Computed values

crystal	space group	system	functional	shortest distance from Si to the nearest Si [Å]	shortest distance from Si to the nearest Co [Å]	shortest distance from Co to the nearest Co [Å]
orthorhombic dicobalt silicide	Pnma, #62	vacancies created by randomly removing Co atoms, defect site fraction 3.1/100 overall, 5% on Co sites, spin-polarized with FM initial guess	GGA-PBEsol	2.89	2.20	2.38